GGA-PBEsol run on Co3Al [I4/mmm] finished: average volume per atom = 11.0 Å^3/atom
DFT-LDA run on ordered Cs0.5Rb0.5CaSb [P4mm] finished: average volume per atom = 38.7 Å^3/atom
GGA-PBEsol run on Ti2SiC [P4/mmm] finished: average volume per atom = 12.9 Å^3/atom
DFT-LDA run on Cd5OSe4 [I-4m2] finished: average volume per atom = 24.6 Å^3/atom
HSE run on Mg3Y6Cu2Ni [Cmmm] finished: average volume per atom = 24.4 Å^3/atom
r²SCAN run on Ni2CuIn [P4/mmm] finished: average volume per atom = 12.9 Å^3/atom
r²SCAN run on Hf5S [C2/m] finished: average volume per atom = 21.0 Å^3/atom
PET-OMAD-S (machine-learned potential) run on In2AlN3 [Fmm2] finished: average volume per atom = 11.5 Å^3/atom
BEEF-vdW run on K3P [P6_3/mmc] finished: average volume per atom = 37.2 Å^3/atom
PET-MAD-S 1.6+D3(BJ) (machine-learned potential) run on K2MgH3F [Immm], at p = 4.5 GPa finished: average volume per atom = 13.4 Å^3/atom
DFT-LDA run on SnGeTe2 [P4/mmm] finished: average volume per atom = 27.9 Å^3/atom
SevenNet-l3i5 (machine-learned potential) run on BeSiB [F-43m] finished: average volume per atom = 9.2 Å^3/atom